thermal ALD of NiSi on Ni/Si-terminated NiSi(010) (axes b < a < c) from Ni(EtCp)2, then SiH2I2, doses: 10 Pa for 2 s then 100 Pa for 10 s, with 5 s purges / a mean-field microkinetic model on rev-vdW-DF2 (worse than guessing on published processes) (remark: this model missed its lab check; growth from the precursor alone may be false; the model has no sink for the precursor's carbon, so any that stays limits growth; some by-products' volatility is assumed; no growth of NiSi, with solid C favoured; that may be false, as this functional puts deposition too far uphill) / net Ni growth per cycle (200 °C) 0.037 atoms/nm² / net Si growth per cycle (200 °C) 0.072 atoms/nm²
the aqueous cleavage of the Si-Si bond of SiHF2-SiH3 (a cluster model of silicon) by HF with H3O⁺, 3 further explicit waters, etchant at 1 mol/L, its parts already together, associative path / r2SCAN-D4/SMD//B3LYP-D4 (remark: this method missed its lab check; the change with temperature is unreliable) / log10 of the Eyring rate per bond in s⁻¹ (80 °C, 1 mol/L of preassociated etchant) -4.5
α-cristobalite SiO2(101) at a hydroxyl coverage of 4.9 nm⁻² (one OH per silanol Si), reaction O-Al(iBu)2* + H → O-Al(iBu)* + isobutane (ligand's removal by a hydrogen atom; following O-H* + Al(iBu)3 → O-Al(iBu)2* + isobutane; the grafted Al is bonded to one O and one OH of the surface), 1.63 nm² cell / HSE06-D3(BJ)//r2SCAN+rVV10 / theoretical gap of the thin slab with its surface states (before the step) 5.10 eV / highest occupied level of the slab (before the step, relative to vacuum) -6.52 eV / lowest unoccupied level of the slab (before the step, relative to vacuum) -1.42 eV / theoretical gap of the thin slab with its surface states (at the transition state) 1.71 eV / theoretical gap of the thin slab with its surface states (after the step, with any gaseous product gone) 2.44 eV / highest occupied level of the slab (after the step, with any gaseous product gone, relative to vacuum) -4.55 eV
(10-14) surface of MgCl2, ligand transfer Cl* + Si(CH3)3(NMe2) → NMe2* + SiCl(CH3)3, which hands NMe2 to a top Mg atom (originally bonded to 5 Cl), 1.56 nm² cell / HSE06-D3(BJ)//r2SCAN+rVV10 (remark: not checked against measurements) / adsorption energy before reaction (negative if bound) -1.09 eV / reaction energy (from the separated reactants to the separated products) 0.42 eV / reaction energy (from the separated reactants to the adsorbed products, before desorption) 0.98 eV
gas-phase oxidative addition Rh(EtCp) + H2S → RhH(EtCp)(SH) / r2SCAN-D4//ωB97X-D3(BJ) (remark: the same calculation in ωB97M-V missed its lab check on transition metals' reaction enthalpies) / reaction enthalpy at 298 K -256.5 kJ/mol
(NH2 + H)/AlN(10-10) at full coverage (one NH2 atop each surface Al, one H atop each surface N), band of the antisymmetric Hf-N stretch of NH2 bonded to Hf (2 modes per cell) at the reacting site before the step N-H* + N-Hf(NH2)3* → (N)2Hf(NH2)2* + NH3 (earlier: HfCl4 binds at N-H and loses Cl as HCl, then NH3 replaces the grafted group's Cl with NH2, releasing HCl (three times)), 0.9 nm² cell / GGA-PBEsol (remark: another conformer than in r2SCAN+rVV10; less sure, as it couples to atoms that were held) / harmonic wavenumber (intensity-weighted mean) 542 cm-1
(-111) surface of HfF4, reaction Hf* + 4 F* + 4 Hacac(g) → Hf vacancy + Hf(acac)4(g) + 4 HF(g) at a top Hf atom (originally bonded to 6 F), 1.78 nm² cell / HSE06-D3(BJ)//r2SCAN+rVV10 (remark: r2SCAN+rVV10 missed its lab check on which materials etch) / overall reaction energy per atom removed 2.85 eV
F on O's site in amorphous InGaZnO4 (cooled at 3 K/ps), at an O site originally bonded to Ga at 1.82 Å, Zn at 1.91 Å, In at 2.07 Å, Fermi level at the conduction band minimum, against ½F2 and ½O2 / HSE06 (relaxed in HSE06) (remark: a learned potential made the glass; not checked against measurements; one site in one model) / formation energy (charge +1) -0.18 eV
hydroxylated (0001) slab of wurtzite ZnO (bridging OH: 5.6 nm⁻²), surface O atom (bonded to H and 2 Zn; 0.2 Å above the adsorbate-free surface's top heavy atom) beside intact adsorbed EtSH, coverage 0.92 per nm² / r2SCAN ΔSCF on r2SCAN+rVV10 geometries (remark: its lab check passed, but had no case like this; the slab has an unscreened polarization field; the slab's own field lowers the top's lines by roughly 0.2 eV against the substrate's; at best metastable, as a reacted form is lower; a bond of the surface opens) / core-level O 1s binding energy (from the vacuum level of the adsorbate-free surface, calibrated to one measured line) 534.32 eV / core-level O 1s binding-energy shift (relative to the substrate's own line) 1.04 eV / initial-state part of the O 1s shift (relative to the substrate's own line) 0.00 eV
diffusion of the pair of substitutional As and a vacancy on Si sites along the (103)[010] symmetric tilt grain boundary in C11b MoSi2 / RPBE (remark: not checked against measurements) / migration barrier (along [010]) 1.55 eV / migration barrier (along [-301]) 2.10 eV / migration barrier in the easiest direction minus the bulk's 0.73 eV / migration barrier in the easiest direction minus the bulk's, plus the segregation energy -0.55 eV
gaseous RhI3 / ωB97X-D3(BJ) / dipole moment 1.63 D
N substituting for O, with H added, near the a-Al2O3/a-InGaZnO4 interface, 6.5 Å into the amorphous InGaZnO4 from interface 1 / HISS (remark: one site in one model; a metastable level in HSE06; the glass itself may hold the carrier; the passivant doesn't stay bonded at the defect; includes a wider rearrangement of the stack; the same calculation in HSE06 missed its lab check) / transition level above valence band of amorphous InGaZnO4 (+3/+2) 3.05 eV / transition level above valence band of amorphous InGaZnO4 (+2/+1) 3.28 eV
hydroxyl-covered monoclinic HfO2(-111) with OH densities of 2.3 nm⁻² (terminal) and 2.3 nm⁻² (bridging), F atom (in C5HF6O2; bonded to C; one of 6 alike) of reacted hexafluoroacetylacetone (enol) (split into C5HF6O2 (on Hf) and H (on O)), coverage 0.76 per nm² / HSE06 ΔSCF on r2SCAN+rVV10 geometries (remark: not checked against measurements; other products may be lower) / core-level F 1s binding-energy shift (relative to F bonded to C in gaseous Hhfac, a mean over 6 such atoms) -0.95 eV
oxygen vacancy (V_O) in the vicinity of the SiO2/Si(110) interface, 4.3 Å into the amorphous SiO2 from interface 1, at a site bonded to 2 Si / TASK (remark: one site in one model; one charge is only metastable; the same calculation in HSE06 missed its lab check) / transition level above valence band of Si (+2/+1) -0.57 eV / transition level above valence band of Si (+2/0) -1.79 eV / transition level above valence band of Si (+1/0) -3.01 eV
2H-MoS2 in P63/mmc, F on S's site next to P on S's site, 2H polytype, at the measured lattice, charge 0, atom: F with 3 Mo at 2.20 to 2.23 Å and 1 S at 2.80 Å, part of the defect / r²SCAN / Bader charge of F (ground state) -0.71 e
initially bare Al(110), then modified (added F: 8.9 per nm²), recoil ejection of AlF from the surface, kick along the outward normal to the group AlF as a whole with ligands that it shared with its neighbours, which has 7 Al-Al and 1 F-Al bonds to the surface and whose Al lies 4.31 Å below the highest atom, 0.90 nm² cell at 0 K / RPBE on r2SCAN geometries (remark: the same calculation in r2SCAN missed its lab check on differences between elements' cohesive energies) / frozen-atom removal energy (to take neutral AlF far away with every atom frozen) 3.42 eV
amorphous La2Si2O7, reaction La-O + NH3 → La-NH2 + H-O of one molecule with one La-O bond, at one 2.36 Å bond picked for a low transition state, with the attacked La bonded to 7 O, and the leaving O to 3 La at angles of 109° and 110° to the bond, in the product / r2SCAN+rVV10 (remark: a learned potential made the glass; other bonds change too; the attacked bond doesn't fully break) / distance from the attacked La to the leaving O 2.66 Å / distance from the attacked La to the molecule's N 2.54 Å / distance from the molecule's N to the transferred H 2.88 Å / distance from the leaving O to the transferred H 0.98 Å
amorphous In-Ga-O with In:Ga = 2:1, O atom (bonded to 2 In and 1 Ga; 3.77 Å from the defect) at an O vacancy (charge 0; the missing O was bonded to 2 In and 2 Ga; nearest metals Ga at 1.6 Å, Ga at 1.7 Å, In at 2.6 Å, In at 2.8 Å and Ga at 3.4 Å) / r²SCAN (remark: such values missed their lab check; a learned potential made the glass; includes a lasting rearrangement of the glass) / quadrupole coupling C_Q of ¹⁷O 5.13 MHz / field-gradient asymmetry η 0.22
3C-gallium(III) phosphide, Au interstitial (Au_i) / r2SCAN with HSE06 band edges (remark: a lower state may be missing; a charge may not be stable) / zero phonon line (hole capture at charge 0) 1.47 eV / relaxation energy (hole capture at charge 0) 0.79 eV / mean phonon energy (hole capture at charge 0) 15 meV / lower bound on the Huang Rhys factor (hole capture at charge 0) 52.1 / classical barrier to nonradiative capture (hole capture at charge 0) 0.15 eV / emission width at 300 K (hole capture at charge 0) 0.48 eV
gaseous BMe2(Me-amd), name: (N,N'-dimethylacetamidinato)dimethylborane / binary-encounter-Bethe (BEB) theory on Hartree-Fock orbitals with an ωB97M-V threshold (remark: not checked against measurements) / total electron-impact ionization cross section at 10 eV 0.355 Å² / total electron-impact ionization cross section at 12 eV 0.946 Å² / total electron-impact ionization cross section at 15 eV 2.62 Å² / total electron-impact ionization cross section at 20 eV 7.17 Å² / total electron-impact ionization cross section at 30 eV 14.3 Å² / total electron-impact ionization cross section at 50 eV 20.4 Å²
hydroxylated m-ZrO2(-111) (2.3 terminal OH, 2.3 bridging OH and 2.3 H2O per nm²), reaction O-H* + ZnEt2 → O-ZnEt* + C2H6 (first ligand exchange), 1.33 nm² cell / r2SCAN+rVV10 (remark: not checked against measurements; other bonds change too) / reaction energy (from the separated reactants to the separated products) -1.42 eV / reaction energy (from the separated reactants to the adsorbed products, before desorption) -1.73 eV / desorption energy of the gaseous product 0.31 eV
gaseous AsMe2(NEtMe), name: (ethylmethylamino)dimethylarsine / binary-encounter-Bethe (BEB) theory on Hartree-Fock orbitals with an ωB97M-V threshold (remark: not checked against measurements) / total electron-impact ionization cross section at 50 eV 19.3 Å² / total electron-impact ionization cross section at 70 eV 20.3 Å² / total electron-impact ionization cross section at 100 eV 19.6 Å² / total electron-impact ionization cross section at 200 eV 15.3 Å² / total electron-impact ionization cross section at 500 eV 8.88 Å² / total electron-impact ionization cross section at 1000 eV 5.35 Å²
zinc-blende indium(III) phosphide in F-43m, P on the In site paired with P on the In site (P_In–P_In), charge +1, spin 1/2, about C1 symmetry / DD-PBE0 on HSE06 geometries (remark: this charge is never the stable one) / net spin on all the In atoms 0.18 electrons / net spin on all the P atoms 0.82 electrons
the reaction Co(CH2CHCH2)(CO)3* → Co(CH2CHCH2)(CO)2* + CO* on Si-terminated CoSi2(111) precovered with 8.1 Cl per nm², 1.49 nm² cell / harmonic transition-state theory on r2SCAN+rVV10//rev-vdW-DF2 (remark: the same calculation in rev-vdW-DF2 missed its lab check on clean surfaces' barriers; the surface itself rearranges; the layer rearranges into a higher form than its reference, and a lower one may exist; the barrier may be far too high, as the top wasn't joined to the reactant; no saddle, as the path falls straight to the products; may be too fast, as any rise to the separated fragments isn't counted) / log10 of the forward rate constant in s⁻¹ (200 °C) 6.1 / log10 of the forward rate constant in s⁻¹ (300 °C) 7.0 / log10 of the forward rate constant in s⁻¹ (400 °C) 7.6
parallel bilayer of GaSe-type AlS on GaS in AbbA CaaC stacking, sites lettered from the bottom, anions in capitals, strained to a common lattice / rev-vdW-DF2 (remark: not checked against measurements) / energy relative to AbbA BccB stacking -0.51 meV per unit cell / interlayer spacing between the facing atomic planes 3.152 Å / electrostatic potential step (vacuum above minus below) 30.3 mV / interlayer shear mode of rigid layers 18.4 cm-1 / interlayer breathing mode of rigid layers 35.3 cm-1
a Ge dangling bond (backed by two Si and one Ge) near the interface of SiO2 on relaxed Si0.5Ge0.5(001), 0.5 Å into the Si0.5Ge0.5 from interface 2, total charge 0, reaction: Ge• + HCl → Ge-Cl + H / r²SCAN (remark: one path at one site in one model; a route with other bond changes is lower; the released atom ends up bonded, not free; not checked against measurements) / energy of the transition state relative to the neutral dangling bond alone and HCl in the gas 1.07 eV
loss of one F atom from adsorbed RuF5 to the Ru(0001) surface, leaving RuF4* and F*, at a fluorine precoverage of 11.8 atoms per nm², surface cell area 1.02 nm² / optB88-vdW//rev-vdW-DF2 (remark: the same calculation in rev-vdW-DF2 missed its lab check on clean surfaces' barriers; an adsorbed state may be short-lived; the barrier may be too high, as the path starts above the reactants' lowest state) / activation barrier from the adsorbed reactant 0.84 eV
Si(100)-(2×1) surface made up of H–Si–Si–NH2 dimers with all NH2 groups on one side of the row, band of the antisymmetric N-H stretch of NH2 bonded to Hf and Si (one mode per cell) at the reacting site after the step N-H* + Hf(NEtMe)4 → N-Hf(NEtMe)3* + HNEtMe, 1.2 nm² cell / r2SCAN+rVV10 (remark: the product may have lower forms) / mean length of the stretching bonds 1.021 Å / Cartesian force constant between the bond's two atoms (along the bond) 38.7 eV/Å²
SiH3N(CH3)2 on Co/Si-terminated CoSi(100) with preadsorbed acac (2.6 nm⁻²), 1.56 nm² cell, acac: acetylacetonate / RPBE//rev-vdW-DF2 (remark: the same calculation in rev-vdW-DF2 missed its lab check on clean surfaces; it may split as it lands) / adsorption energy (negative if bound) 0.18 eV
Nb2N in P-31m, F migration by the interstitial mechanism, in the fastest direction, within the (001) plane, under 1 bar each of HF and H2, as if the solution stayed dilute and no compound formed / RPBE + harmonic transition-state theory on rescaled r2SCAN geometries and vibrations (remark: not checked against measurements; one hop wasn't confirmed by a DFT saddle, so a barrier may be higher) / log10 of the permeability in atoms/(m s) (100 °C) -25.3 / log10 of the permeability in atoms/(m s) (400 °C) -6.4 / log10 of the permeability in atoms/(m s) (800 °C) 2.4
hexagonal tungsten carbide in P-6m2, random substitution of carbon by fluorine, 11.8 per 100 lattice sites, or 24% of the C sites / GGA-PBEsol (remark: many defects may have changed form on relaxing) / density of states at the Fermi level 0.31 states/(eV atom)
Ge(110), with one H on each top Ge atom, after replacing 6.6 H per nm² by Br, 1.36 nm² cell / rev-vdW-DF2//r2SCAN+rVV10 (remark: r2SCAN+rVV10 missed its lab check on level shifts) / shift of the vacuum level from the unmodified surface (against the potential deep in the slab) 1.21 eV